With r²SCAN, averaged at 300 K, we obtain for ZnBe2N2 (zinc beryllium nitride) [R-3m] an average effective mass of holes of 1.15 m0.
With a calculation of effective masses (r²SCAN on HSE06's structure, without spin-orbit coupling), we obtain for RbSr2Ta3O10 [P4/mmm] an average effective mass of holes of 3.62 m0, a DOS effective mass of electrons mde of 0.87 m0, an electron effective mass in the lightest direction of 0.30 m0, an energy separation to the next conduction band at the CBM of 0.64 eV, a hole density-of-states effective mass of 8.40 m0 and a smallest principal effective mass of holes of 2.47 m0.
With r²SCAN, averaged at 300 K, we obtain for half-Heusler lithium zinc nitride an average effective mass of holes of 0.87 m0.
Calculations on LuInGa2O6 (lutetium indium gallium oxide) [Ibca] with r²SCAN, averaged at 300 K yield an average effective mass of holes of 4.14 m0.